Computed values

K(110) on CuAl2(110), coincidence cell 4 | r2SCAN+rVV10 | work per unit area to separate the interface into two free surfaces: 1.12 J/m² | shortest interatomic distance across the interface: 3.63 angstrom | work function of K minus that of CuAl2: -2.11 eV
XeIF7(112)/BaSnO3(110) | r2SCAN+rVV10 with HSE06 band edges | valence-band offset (XeIF7 minus BaSnO3): -1.16 eV | conduction-band offset (XeIF7 minus BaSnO3): 0.952 eV
P42/nmc HgI2(001) on I23 Bi12GeO20(100) | r2SCAN+rVV10 | work per unit area to separate the interface into two free surfaces: 0.258 J/m² | shortest interatomic distance across the interface: 3.35 angstrom | interface dipole potential: -0.246 eV
C2/m Ni3Sn4(100) on I4/mcm Hf2Si(101) | r2SCAN+rVV10 | work per unit area to separate the interface into two free surfaces: 3.54 J/m² | shortest interatomic distance across the interface: 2.24 angstrom | work function of Ni3Sn4 minus that of Hf2Si: 0.800 eV
ErYAl2O6 in No. 26 | DFT-r2SCAN (remark: 4f levels left out) | theoretical energy gap: 6.41 eV
MoTeS/HfS2 vdW heterojunction | r2SCAN+rVV10 with HSE06 band edges (remark: this method failed a lab check: barrier for holes) | valence-band offset (HfS2 minus MoTeS): -0.629 eV
Pd(111) on Au(111) | r2SCAN+rVV10 | work per unit area to separate the interface into two free surfaces: 3.00 J/m² | shortest interatomic distance across the interface: 2.62 angstrom | work function of Pd minus that of Au: 0.00941 eV
Na(110) on SmRh(110) | r2SCAN+rVV10 | work per unit area to separate the interface into two free surfaces: 1.03 J/m² | shortest interatomic distance across the interface: 2.84 angstrom | work function of Na minus that of SmRh: -0.530 eV
Nb(110) on a ZrO2(101) (tetragonal zirconia structure) substrate | r2SCAN+rVV10 with HSE06 band edges | φBn: 1.38 eV
LaNbO4(010) on ZnO(11-20) | r2SCAN+rVV10 | work per unit area to separate the interface into two free surfaces: 1.71 J/m² | shortest interatomic distance across the interface: 1.95 angstrom | interface dipole potential: -0.0777 eV
Ni(111) on a SnO2(101) (rutile structure) substrate | r2SCAN+rVV10 (remark: this method failed a lab check: a work of adhesion's change between two substrates) | reversible work per unit area to separate the interface into two free surfaces: 2.20 J/m² | work of adhesion Wad (at most 2γ_metal): 2.20 J/m² | contact angle θ: 96.2 degrees
AlN–GaN heterointerface on Al0.35Ga0.65N(10−10) | HSE06 + spin-orbit coupling | conduction-band offset (GaN minus AlN): -1.17 eV | theoretical band gap Eg of AlN: 5.36 eV | theoretical band gap Eg of GaN: 3.34 eV; vs experiment: the interface of AlN with GaN: conduction band offset 1.75 eV (in size, approximate value)
W2B(001) on Ba2ZrS4(001) | r2SCAN+rVV10 (remark: this method failed a lab check: work of separation) | work per unit area to separate the interface into two free surfaces: 1.72 J/m²
P-3m1 CaZn2As2(10-11) on Cmcm KCuO2(110) | r2SCAN+rVV10 with HSE06 band edges | valence-band offset (CaZn2As2 minus KCuO2): 2.55 eV | conduction-band offset (CaZn2As2 minus KCuO2): 0.823 eV
Sr2TiO4(001) on cubic BN(100) | r2SCAN+rVV10 | work per unit area to separate the interface into two free surfaces: 2.00 J/m² | shortest interatomic distance across the interface: 1.39 angstrom | interface dipole potential: -3.32 eV
ZrPdGe in No. 62 | DFT-r2SCAN | bulk modulus B0: 161 GPa